hydroxylated m-HfO2(-111) slab carrying 2.3 terminal OH and 2.3 bridging OH groups per square nanometre, reaction O-H* + AlBr3 → O-AlBr2* + HBr (first ligand exchange), periodic cell with a 1.31 nm² cross section / HSE06-D3(BJ)//r2SCAN+rVV10 (remark: r2SCAN+rVV10 missed its lab check on barriers; a lower path may exist; other bonds change too; the saddle covers only part of the step; the saddle may be that of another motion) / activation barrier (from the start of the path) 1.03 eV / transition-state energy (relative to the separated reactants) -2.47 eV / overall barrier (largest rise from any state to a later one, desorption included) 1.33 eV